Within DFT-r2SCAN, the (211) surface of Ho2InGe2 (P4/mbm) is found to have an electron work function of 3.94 eV.
the calcium tantalum oxide CaTaO₃ (Pnma, #62) was studied in DFT-r2SCAN, where its net magnetization equals 0.00 Bohr magnetons per atom.